Calculated properties

Crystal, Symmetry, Functional, Compression modulus [GPa]
ScCoC2, Amm2, DFT (r2SCAN), 194